DFT results

compound; space group; theory; remark; result; measured
NaCeSnCl6; P-31c; hybrid DFT (HSE06); -; calculated direct band gap 4.40 eV; -
YbPt(CO3)2; P-1; hybrid DFT (HSE06); -; calculated direct band gap 0.99 eV; -
Li2AmBr6; P-31m; hybrid DFT (HSE06); -; calculated direct band gap 1.22 eV; -
KCu3O2(AsO4)2; C2/m; hybrid DFT (HSE06); -; calculated direct band gap 2.17 eV; -
Bi5Nb3O15; Pnc2; hybrid DFT (HSE06); -; "calculated direct band gap 2.56 eV; calculated band gap in the presence of spin-orbit coupling 2.67 eV; calculated lowest direct bandgap including spin-orbit interaction 2.67 eV"; -
Ba2CaPtO6; Fm-3m; hybrid DFT (HSE06); -; calculated direct band gap 0.85 eV; -
C12H20Cl2CuN4O12; P-1; hybrid DFT (HSE06); -; calculated direct band gap 4.19 eV; -
LaAgPoS; R-3m; r2SCAN+rVV10; -; "calculated direct band gap 1.67 eV; calculated band gap in the presence of spin-orbit coupling 0.91 eV"; -
SrReN3; C2/c; hybrid DFT (HSE06); -; "calculated direct band gap 3.08 eV; calculated band gap in the presence of spin-orbit coupling 2.96 eV; calculated lowest direct bandgap including spin-orbit interaction 3.03 eV"; -
Cs3SmTb2Te6; C2/m; hybrid DFT (HSE06); 4f levels left out; "calculated direct band gap 2.49 eV; calculated band gap in the presence of spin-orbit coupling 1.57 eV; calculated lowest direct bandgap including spin-orbit interaction 2.36 eV"; -
C6H12ClCuNO5; Cc; hybrid DFT (HSE06); -; calculated direct band gap 4.03 eV; -
TiNiSi; F-43m; hybrid DFT (HSE06); -; "calculated direct band gap 1.81 eV; calculated band gap in the presence of spin-orbit coupling 1.03 eV"; -
Na3LiZr3Se8; R-3m; hybrid DFT (HSE06); -; "calculated direct band gap 1.24 eV; calculated band gap in the presence of spin-orbit coupling 1.14 eV"; -
MgCdSn2As4; I-4; GW (G₀W₀@r2SCAN); -; "calculated direct band gap 0.90 eV; QP weight at the VBM 0.74; Z_CBM 0.76; calculated band gap in the presence of spin-orbit coupling 0.82 eV; calculated lowest direct bandgap including spin-orbit interaction 0.82 eV"; -
NaCe4N5; C2/m; hybrid DFT (HSE06); -; calculated direct band gap 0.37 eV; -
RbCoScCl6; C2; hybrid DFT (HSE06); -; calculated direct band gap 4.61 eV; -
Li3NpS3; R-3; hybrid DFT (HSE06); -; calculated direct band gap 2.62 eV; -
ScIn4I7; C2/m; r2SCAN+rVV10; -; "calculated direct band gap 1.43 eV; calculated band gap in the presence of spin-orbit coupling 1.23 eV"; -
CaSbO2Cl; Cmcm; hybrid DFT (HSE06); -; "calculated direct band gap 4.51 eV; calculated band gap in the presence of spin-orbit coupling 4.35 eV; calculated lowest direct bandgap including spin-orbit interaction 4.48 eV"; -
TlMnAs3S6; P31c; DFT (r2SCAN); -; "calculated direct band gap 1.63 eV; calculated band gap in the presence of spin-orbit coupling 1.57 eV"; -
ordered In0.5Al0.5Se; Cm; hybrid DFT (HSE06); -; "calculated direct band gap 1.76 eV; calculated band gap in the presence of spin-orbit coupling 1.14 eV"; -
C19H15FeNO3; P-1; hybrid DFT (HSE06); -; "calculated direct band gap 2.65 eV; calculated band gap in the presence of spin-orbit coupling 2.62 eV"; -
CH4FrN3; Pnma; hybrid DFT (HSE06); -; "calculated direct band gap 5.05 eV; calculated band gap in the presence of spin-orbit coupling 5.03 eV; calculated lowest direct bandgap including spin-orbit interaction 5.05 eV"; -
LaAl3O6; C2/c; hybrid DFT (HSE06); -; "calculated direct band gap 5.78 eV; calculated band gap in the presence of spin-orbit coupling 5.71 eV"; -
Sr3Ce2ZrP6; C2/m; hybrid DFT (HSE06); -; "calculated direct band gap 1.19 eV; calculated band gap in the presence of spin-orbit coupling 0.72 eV"; -
dysprosium(III) oxide; R-3c; hybrid DFT (HSE06); 4f levels left out; calculated direct band gap 6.01 eV; Dy2O3 (Ia-3): band gap = 4.8 eV
KTl2BSe3; P21/m; hybrid DFT (HSE06); -; "calculated direct band gap 1.53 eV; calculated band gap in the presence of spin-orbit coupling 1.30 eV; calculated lowest direct bandgap including spin-orbit interaction 1.30 eV"; -
Cr4V2O9; P-3c1; hybrid DFT (HSE06); -; calculated direct band gap 2.94 eV; -
LiTlPb2Cl6; R3; hybrid DFT (HSE06); -; "calculated direct band gap 4.12 eV; calculated band gap in the presence of spin-orbit coupling 3.18 eV; calculated lowest direct bandgap including spin-orbit interaction 3.25 eV"; -
RaHBr; P4/nmm; hybrid DFT (HSE06); -; "calculated direct band gap 4.35 eV; calculated band gap in the presence of spin-orbit coupling 4.31 eV; calculated lowest direct bandgap including spin-orbit interaction 4.31 eV"; -
AgSnSbTe3; P21/m; hybrid DFT (HSE06); -; "calculated direct band gap 0.92 eV; calculated band gap in the presence of spin-orbit coupling 0.51 eV; calculated lowest direct bandgap including spin-orbit interaction 0.82 eV"; -
CsUO3Br; P21/m; hybrid DFT (HSE06); -; "calculated direct band gap 3.61 eV; calculated band gap in the presence of spin-orbit coupling 3.08 eV; calculated lowest direct bandgap including spin-orbit interaction 3.08 eV"; -